Computed values

Q: What does r2SCAN give for Sc4Ni2CuGa [R-3m]?
A: The reflectance trough wavelength is 620 nm and the reflectance at the dip minimum is 33 %.

Q: What does r2SCAN give for ZrCuInGa [Pmmm]?
A: The shear modulus G is 64.2 GPa, the E is 161 GPa, the Poisson ratio (ν) is 0.26, the calculated density is 7.97 g/cm³, the B is 111 GPa and the AU is 0.13.

Task: estimate the r2SCAN+rVV10 result for the 237Np Mössbauer parameters of Rb3Y2NpSe6 [C2/m].
Answer: chemical isomer shift of neptunium with respect to NpAl2 23 mm/s

Task: estimate the r2SCAN+U result for PbNiF6 [R-3].
Answer: Pugh's ratio B/G 1.19, longitudinal elastic wave velocity (vl) 3.37 km s⁻¹, transverse sound velocity 2.12 km s⁻¹, average sound speed v_avg 2.34 km s⁻¹, T_Debye 293 K and minimum phonon thermal conductivity 0.75 W/(m·K)

Task: estimate the r2SCAN shifted to the HSE06 gap result for Na6O(AsO4)Cl [F-43m].
Answer: RI (long-wavelength limit) 1.55, high-frequency dielectric constant 2.42, real refractive index (589 nm) 1.58, reciprocal dispersive power 30, energy at which direct absorption first reaches 1 per micrometre 3.71 eV and computed absorption onset relative to the band gap 0.06 eV

Task: estimate the r2SCAN result for Sc6IrO12 [R-3].
Answer: elastic constant C15 11.7 GPa

Task: estimate the r2SCAN+U result for Bi17W3O34 [P1].
Answer: elastic constant C24 3.0 GPa, elastic constant C25 1.2 GPa, elastic constant C26 -2.8 GPa, elastic constant C34 0.1 GPa, elastic constant C35 16.2 GPa and elastic constant C36 5.3 GPa

Task: estimate the r2SCAN+rVV10 result for La6Bi3Sb2Te [C2/m].
Answer: maximum ρλ over the transport axes 57.7 ×10⁻¹⁶ Ω m²

Task: estimate the r2SCAN result for NaBaPt2Pb4 [Amm2].
Answer: interband imaginary permittivity ε″ at 0.5 eV 62, interband imaginary permittivity ε″ at 0.75 eV 41, interband imaginary permittivity ε″ at 1 eV 32, interband imaginary permittivity ε″ at 1.25 eV 19, interband imaginary permittivity ε″ at 1.5 eV 15 and interband imaginary permittivity ε″ at 2 eV 17

Task: estimate the r2SCAN+rVV10 result for AgTeO2F [P21/m].
Answer: computed smallest direct gap including spin–orbit coupling (SOC) 1.74 eV

Q: What does r2SCAN give for Ac2OS2 [P21/c]?
A: The V/N is 25.2 Å³/atom.

Q: What does r2SCAN+rVV10 give for (N2H6)(C2O2N8) [P-1]?
A: The electron m* (∥ a) is 1.4 mₑ, the effective electron mass at 3° to the ab-plane normal is 18 mₑ and the electron effective mass m* along a direction tilted 12° from the reciprocal axis b* is 41 mₑ.

Task: estimate the r2SCAN result for NbMo3B4 [Amm2].
Answer: shortest B–B distance 1.84 Å, shortest Mo–B bond length 2.32 Å and shortest Nb–B bond length 2.36 Å

Task: estimate the r2SCAN+U+rVV10 shifted to the HSE06 gap result for Cs6ZnFeO5 [Cm].
Answer: RI (long-wavelength limit) 1.90, high-frequency dielectric constant 3.62, real refractive index (589 nm) 1.98, static electronic birefringence 0.018, Δn(589 nm) 0.024 and energy at which direct absorption first reaches 1 per micrometre 2.83 eV

Task: estimate the r2SCAN result for La2NiGa [P21/m].
Answer: absorption cross section per unit volume of a small sphere in water from 400 to 700 nm 16 μm²/μm³ and absorption cross section per unit volume of a small sphere in water from 700 to 1350 nm 5.7 μm²/μm³

Task: estimate the r2SCAN shifted to the HSE06 gap result for Rb2Zn3GeP4 [C222].
Answer: refractive index na at 589 nm 3.20, refractive index along the b axis at 589 nm 2.71 and refractive index along the c axis at 589 nm 3.20